crystal, symmetry, case, functional, result
ScGaO3, Cm, -2.4% biaxial strain in the (010) plane, DFT-HSE06, computed band gap 4.83 eV
Al5Sb3Bi2, "R3m, No. 160", -, DFT-PBE, hole mass (harmonic mean over directions) 0.066 m_e
VRuSi4, "P4/mmm, No. 123", -, SevenNet-0 (machine-learned potential), elastic constant C44 81.81 GPa
WMo, Cmmm, +1% uniaxial strain along [001], EAM (force field), lowest optical phonon at the zone centre (negative if imaginary) 145.4 cm⁻¹